When the Σ19 (116)[1-10] symmetric tilt grain boundary in bcc Mo is calculated with r²SCAN, the shortest Mo-Mo distance is 2.55 Å.